Simulation summary

## β-Si3N4 (P63/m), Mg on Si's site next to Si on N's site, charge +3, on the N site with 3 Si at 1.73 to 1.74 Å, atom: Si with 3 N at 1.71 to 1.76 Å, 1.7 Å from the defect
DFT-r2SCAN results
remark: the vacancy's electrons may be shared out unevenly
net Bader charge on Si in the ground state: 2.27 e
shift in the QTAIM atomic charge of Si from its value in the defect-free crystal: -0.81 e